Q: What does HSE06 (relaxed in HSE06) + transition-state theory with r²SCAN prefactors give for interstitial H in amorphous InGaZnO4 of low density (5.24 g/cm³) (168-atom sample no. 5) (remark: a learned potential made the glass; the activation energy is too high, to judge by measurements)?
A: The log10(D [cm²/s]) (q = +1, T = 100 °C) is -15.8, the log10(D [cm²/s]) (q = +1, T = 200 °C) is -12.8, the log10(D [cm²/s]) (q = +1, T = 300 °C) is -11.0 and the log10(D [cm²/s]) (q = +1, T = 400 °C) is -9.7.

Q: What does DD-PBE0 + transition-state theory with r²SCAN prefactors give for H interstitial in amorphous In-Zn-O (In:Zn = 1:2) (independent structural model 2 with 156 atoms) (remark: a learned potential made the glass; the activation energy is too high, to judge by measurements; corrected for the glass's own relaxation)?
A: The log10(D [cm²/s]) (q = +1, T = 100 °C) is -19.4, the log10(D [cm²/s]) (q = +1, T = 200 °C) is -15.6, the log10(D [cm²/s]) (q = +1, T = 300 °C) is -13.1 and the log10(D [cm²/s]) (q = +1, T = 400 °C) is -11.4.

Task: estimate the r²SCAN + transition-state theory result for H interstitial in amorphous Ga-Zn-O (Ga:Zn = 5:1) (independent structural model 4 with 174 atoms) (remark: a learned potential made the glass; the activation energy is too high, to judge by measurements).
Answer: log10 of the defect diffusion coefficient in cm²/s at 100 °C, with the Fermi level at the CBM and trapping at charge -1 -21.5, log10 of the defect diffusion coefficient in cm²/s at 200 °C, with the Fermi level at the CBM and trapping at charge -1 -17.1, log10 of the defect diffusion coefficient in cm²/s at 300 °C, with the Fermi level at the CBM and trapping at charge -1 -14.2 and log10 of the defect diffusion coefficient in cm²/s at 400 °C, with the Fermi level at the CBM and trapping at charge -1 -12.2

Task: estimate the r²SCAN + transition-state theory result for an O vacancy in amorphous In-Ga-Zn oxide (In:Ga:Zn = 1:4:1) (174-atom sample no. 3) (remark: a learned potential made the glass; not checked against measurements).
Answer: log10(D [cm²/s]) (q = +2, T = 100 °C) -20.9, log10(D [cm²/s]) (q = +2, T = 200 °C) -16.4, log10(D [cm²/s]) (q = +2, T = 300 °C) -13.5 and log10(D [cm²/s]) (q = +2, T = 400 °C) -11.5

Q: What does HSE06 + transition-state theory with r²SCAN prefactors give for V_O defect in amorphous In-Ga-Zn oxide, In/Ga/Zn = 4/2/3 (sample-averaged value) (remark: a learned potential made the glass; not checked against measurements)?
A: The log10(D [cm²/s]) (q = +2, T = 100 °C) is -19.9, the log10(D [cm²/s]) (q = +2, T = 200 °C) is -15.9, the log10(D [cm²/s]) (q = +2, T = 300 °C) is -13.3 and the log10(D [cm²/s]) (q = +2, T = 400 °C) is -11.4.

Task: estimate the HISS + transition-state theory with r²SCAN prefactors result for V_O defect in amorphous In-Ga-Zn oxide, In/Ga/Zn = 1/1/2 (independent structural model 6 with 162 atoms) (remark: a learned potential made the glass; not checked against measurements).
Answer: log10(D [cm²/s]) (q = +2, T = 100 °C) -17.7, log10(D [cm²/s]) (q = +2, T = 200 °C) -14.1, log10(D [cm²/s]) (q = +2, T = 300 °C) -11.8 and log10(D [cm²/s]) (q = +2, T = 400 °C) -10.2

Q: What does HISS + transition-state theory with r²SCAN prefactors give for V_O defect in amorphous In-Ga-Zn oxide, In/Ga/Zn = 1/3/2 (independent structural model 8 with 168 atoms) (remark: a learned potential made the glass; not checked against measurements)?
A: The log10 of the defect diffusion coefficient in cm²/s at 100 °C, with the Fermi level at the CBM and trapping at charge 0 is -29.3, the log10 of the defect diffusion coefficient in cm²/s at 200 °C, with the Fermi level at the CBM and trapping at charge 0 is -23.1, the log10 of the defect diffusion coefficient in cm²/s at 300 °C, with the Fermi level at the CBM and trapping at charge 0 is -19.1 and the log10 of the defect diffusion coefficient in cm²/s at 400 °C, with the Fermi level at the CBM and trapping at charge 0 is -16.3.